Computed values

| compound | case | functional | mean length of the bonds between Co and the ligand's endocyclic N [Å] | mean Co–O(aqua) distance [Å] | number of H-bonds donated by the solute to the outer waters | number of hydrogen bonds donated to the solute by outer-shell water molecules |
|---|---|---|---|---|---|---|
| monocation [Co(C2H2N3)(H2O)5]⁺ in water solution | octahedral, quartet, ligand bound by 1 ring N; ligand, in any protonation state: 1,2,4-triazole | B3LYP-D4/C-PCM with 12 explicit outer waters | 2.077 | 2.165 | 9 | 7 |